Simulation summary

crystal  case  functional  remark  minimum Co-Al distance [Å]  minimum Co-Cu distance [Å]  Bader charge on the cobalt solute [e]  grain boundary expansion relative to the clean boundary, measured along the boundary normal [Å]
θ-CuAl<sub>2</sub> (101)[010] symmetric tilt grain boundary with Co replacing Cu  solute concentration per unit boundary area: 4.34 nm⁻²  r²SCAN  a lower structure of the clean boundary exists  2.31  2.41  -3.39  -0.02